DFT results

HSE06 ΔSCF on r²SCAN+rVV10 geometries predicts that a Ga atom (in CH3Ga; bonded to C, and to 3 O of the surface) of the adsorbed product of the step O-H* + O-GaMe2* → (O)2GaMe* + CH4 (earlier: GaMe3 binds at O-H and loses Me as CH4) on hydroxylated wz-ZnO(0001) (5.6 μ-OH nm⁻²) (coverage 0.92 per nm²) (remark: not checked against measurements; the slab has an unscreened polarization field; the product may have lower forms) has a Ga 2p3/2 BE shift vs. Ga with 3 C neighbors in gaseous Me3Ga of -3.24 eV.